Simulation summary

ordered In0.25Al0.75P in Pm, zinc atom occupying an aluminum lattice site (Zn_{Al}) (site 2 of 3), on 1 of 12 sublattice sites by r2SCAN -> lattice constant a 6.504 Å, lattice constant b 3.910 Å, unit-cell edge length c 6.820 Å, average distance from the dopant site to its 4 nearest neighbors 2.366 Å, per-atom volume change ΔV/V_0 -0.273 %
Ga6N2P3As in P3m1, neutral missing phosphorus atom (v_{P}) (site 1 of 3), 36 atoms/cell by TM (remark: doubtful) -> total spin magnetic moment of the cell 1.056 Bohr magnetons
Y3IrNi2Al3(10-10) surface in P-62m, thickness t = 18.1 Å by r2SCAN-L (remark: doubtful: it includes the strain energy of another functional's geometry) -> E_surf 1.48 J m⁻²
Mg3La3PdIn2, (10-10) film, about 13 Å thick (on the ordered crystal's own axes) by optB86b-vdW -> computed energy band gap 0.00 eV
Bi3Se4 in R-3m, germanium atom occupying a bismuth lattice site (Ge_{Bi}) (site 2 of 2), on 1 of 12 sublattice sites by r2SCAN+D3(BJ) (remark: doubtful) -> density of states within about 0.4 eV of the Fermi energy 0.324 states/eV per atom
Hf2Zn3, film, in (001) orientation,, approx. thickness 8 Å, In instead of the outermost Zn by HSE06 -> work function Φ 4.27 eV
Sr3LiIn2 in P2/m by PBEsol -> compression modulus 25 GPa
PtPd3Ni4Si8 in Pm, Al substituting for Ni (10-fold site), 1 in 8 by HSE06 -> substitution energy E_sub 2.23 eV
CoCu2Al4 in C2/m, (110) surface, 7.9 Å film by LDA (remark: doubtful: it includes the strain energy of another functional's geometry) -> E_surf 1.37 J m⁻²
Zr5Te6 in P-3m1 by optB86b-vdW (remark: doubtful: it includes the strain energy of another functional's geometry) -> ΔE_f -0.93 eV atom⁻¹
HInO2 in P213, lead atom occupying an indium lattice site (Pb_{In}), on 1 of 8 sublattice sites by r2SCAN+rVV10 -> total spin magnetic moment of the cell 0.946 Bohr magnetons, maximum local spin moment 0.183 Bohr magnetons
Ru4CoAl5 in P4/mmm by r2SCAN -> ΔE_f -0.68 eV atom⁻¹
La2NiO4 in Cmce by N12 (remark: doubtful: it includes the strain energy of another functional's geometry) -> ΔE_f -2.62 eV atom⁻¹
Pd4Cu3As in I4/mmm, neutral palladium antisite on the arsenic site (Pd_{As}), 32 atoms/cell by r2SCAN+SOC -> density of states within about 0.4 eV of the Fermi energy 0.378 states/eV per atom
TiIrSi in Pnma, neutral titanium antisite on the iridium site (Ti_{Ir}), 24-atom cell, chemical potentials of the pure elements by mBEEF (remark: doubtful: it includes the strain energy of another functional's geometry) -> E_f 1.48 eV
TiPd, (010) film, about 11 Å thick (on the ordered crystal's own axes), with Ni for the outermost Pd by r2SCAN -> density of states within about 0.2 eV of the Fermi energy 1.162 states/eV per atom